{"formula": "copper vanadium telluride (CuV2Te4)", "sg": "C2/m, #12", "xc": "r2SCAN", "enthalpy of formation [eV/atom]": -0.40}
{"formula": "lead lanthanum bromide (PbLa2Br2)", "sg": "P-3m1, #164", "xc": "HSEsol", "enthalpy of formation [eV/atom]": -1.58}
{"formula": "terbium nickel germanide (TbNiGe)", "sg": "Pnma, #62", "xc": "r2SCAN", "enthalpy of formation [eV/atom]": -0.84}
{"formula": "scandium iridium antimonide (ScIrSb)", "sg": "F-43m, #216", "xc": "r2SCAN", "enthalpy of formation [eV/atom]": -0.97}
{"formula": "antiperovskite Co3SnC", "sg": "Pm-3m, #221", "xc": "r2SCAN", "enthalpy of formation [eV/atom]": 0.15}
{"formula": "B2 Li2 S5", "sg": "Cmcm, #63", "xc": "r2SCAN+rVV10", "enthalpy of formation [eV/atom]": -0.82}
{"formula": "C1 Hf2 N1", "sg": "R-3m, #166", "xc": "r2SCAN", "enthalpy of formation [eV/atom]": -1.58}
{"formula": "Fe8Co3 intermetallic", "sg": "C2/m, #12", "xc": "r2SCAN", "enthalpy of formation [eV/atom]": -0.14}